NiSi (#59), at 4 GPa / DFT (PBE) / density of states within about 0.2 eV of the Fermi energy 0.282 states/eV per atom / average Fermi velocity 5.860 10⁵ m/s